Q: What does r²SCAN give for Zr2Nb2Ru (R3m)?
A: The theoretical band gap is 0.0 eV.

Q: What does GGA-PBEsol give for a (110) film of Ba3Pd2Ge4 (about 8 Å thick (on the ordered crystal's own axes), with Zn for the outermost Pd)?
A: The theoretical band gap is 0.0 eV.

Task: estimate the MVS result for KCsS (P4/nmm).
Answer: theoretical band gap 3.4 eV

Task: estimate the HSE result for W₄Mo₄Nb₂Ta (C2/m).
Answer: theoretical band gap 0.0 eV